Computed values

DFT (r2SCAN) predicts that VRh5In4 [P4/mmm] has an electrons per atom (filled shells, In 5p) of 2.0 and a band centre from the Fermi level (filled shells, In 5p) of -4.16 eV.

DFT (r2SCAN) predicts that Zr10GeBi6 [P-31m] has a mean Bader charge (Zr) of 1.06 e, a mean Bader charge (Ge) of -1.69 e and a mean Bader charge (Bi) of -1.49 e.

DFT (r2SCAN) predicts that LaAg4Al8 [I4/mmm] has a states at the Fermi level of 0.31 per eV per atom.

r2SCAN+rVV10 gives Y2Ru [I4/mmm] a unscreened plasma energy of free electrons of 3.65 eV, a least unscreened plasma energy over polarisations of 3.09 eV, a lowest plasmon of 12.39 eV, a plasmonic quality −ε1/ε2 at 633 nm of 0.06, a sunlight absorbed by an opaque piece of 46 % and a daylight through a 10 nm film of 31 %.

DFT (r2SCAN) predicts that RhRuF6 [R-3] has a distance to the next valence band of its spin of 0.00 eV.

DFT (r2SCAN) predicts that Ni3RhSi4 [Pm] has a shear modulus of 84.8 GPa, a Young's modulus of 221 GPa, a Poisson ratio of 0.30, a density of 6.52 g/cm³, a hydrostatic bulk modulus of 188 GPa and a universal anisotropy index of 2.7.

r2SCAN+rVV10 predicts that C9H11AlO2S [P-1] has an electrons per atom (filled shells, O 2p) of 4.7, a band centre from the valence band top (filled shells, O 2p) of -4.64 eV, an electrons per atom (filled shells, S 3p) of 3.9 and a band centre from the valence band top (filled shells, S 3p) of -2.62 eV.

hybrid DFT (HSE06) predicts that Cs2CaPuO6 [Fm-3m] has a calculated band gap of 2.35 eV.

DFT (r2SCAN) predicts that HfTiC [C2/m] has an electrons per atom (filled shells, Hf 5d) of 3.0, a band centre from the Fermi level (filled shells, Hf 5d) of -2.58 eV, an electrons per atom (filled shells, Ti 3d) of 2.7, a band centre from the Fermi level (filled shells, Ti 3d) of -2.02 eV, an electrons per atom (filled shells, C 2p) of 3.4 and a band centre from the Fermi level (filled shells, C 2p) of -3.66 eV.

DFT (r2SCAN) gives Mn2FeSe4 [C2/m] an electrons per atom (filled shells, Mn 3d) of 5.3, a band centre from the Fermi level (filled shells, Mn 3d) of -3.37 eV, an electrons per atom (filled shells, Fe 3d) of 6.3, a band centre from the Fermi level (filled shells, Fe 3d) of -3.93 eV, an electrons per atom (filled shells, Se 4p) of 4.8 and a band centre from the Fermi level (filled shells, Se 4p) of -3.34 eV.

DFT (r2SCAN) gives Ba6Ti2Nb10Si8O51 [P1] a mean Bader charge (Ba) of 1.67 e, a mean Bader charge (Ti) of 2.34 e, a mean Bader charge (Nb) of 2.93 e, a mean Bader charge (Si) of 3.34 e and a mean Bader charge (O) of -1.39 e.

DFT (r2SCAN) predicts that W2PdPt3 [Pmm2] has a bulk modulus of 302 GPa.